Computed values

Compound & Functional & Remark & log10 of the forward reaction rate per site in s⁻¹ at unit coverages and 200 °C & log10 of the forward reaction rate per site in s⁻¹ at unit coverages and 300 °C & log10 of the forward reaction rate per site in s⁻¹ at unit coverages and 400 °C \\
\hline
the reaction Zn(C2H5)2* + IrCl(CO)3* → Zn(C2H5)2Cl* + Ir(CO)3* on Ir(111) & harmonic transition-state theory on rev-vdW-DF2 & this method missed its lab check on barriers; a reactant or product has no intact minimum; further bonds break past the saddle & 12.6 & 12.6 & 12.6 \\